DFT results

GGA-PBEsol gives a lone Au ad-atom on Zr(0001) a distance to the nearest Zr atom (at its lowest site) of 2.74 Å, a height above the clean surface's outermost atom (at its lowest site) of 1.96 Å, a magnitude of its Hirshfeld spin moment (at its lowest site) of 0.00 μB and an energy in the hcp hollow less that in the fcc hollow of 0.113 eV.